Simulation summary

Task: estimate the LAK ΔSCF on r²SCAN geometries result for an O atom (of a hydroxyl; neighbours Ga at 1.87 Å (which has 4 O), Ga at 1.91 Å (4 O); H at 1.009 Å; 1.01 Å from the defect) at interstitial H (charge +1; as a hydroxyl; nearest metals Ga at 2.4 Å, Ga at 2.5 Å, Ga at 2.5 Å, Zn at 3.0 Å and Ga at 3.1 Å) in a-Ga-Zn-O (cation ratio Ga:Zn = 5:1) (remark: a learned potential made the glass; without the cell's charged background, about 0.2 eV higher per unit of positive charge).
Answer: EB(O 1s) − ⟨EB(O 1s, defect-free film)⟩ 1.98 eV